With BEEF-vdW, we obtain for an iron atom occupying an indium lattice site (site 3 of 5) in ordered InP0.125As0.875 in Amm2 (on 1 of 16 sublattice sites) (remark: doubtful: the moment doesn't fit the electron count, so bands are partly filled on this k-mesh) a net spin magnetisation per cell of 4.705 μB and a largest atomic spin magnetic moment of 3.328 μB.

With SevenNet-0 (machine-learned potential), we obtain for a gold atom occupying a zinc lattice site (10-fold site) in ZrCu2Zn10 in P-1 (on 1 of 20 sublattice sites) a substitution energy of -0.57 eV.